WC run on AlGaB₂N₄ [Cm], -1.5% uniaxial strain along [001] finished: calculated smallest direct gap = 4.026 eV
rev-vdW-DF2 run on chair graphane (CH) finished: calculated smallest direct gap = 3.555 eV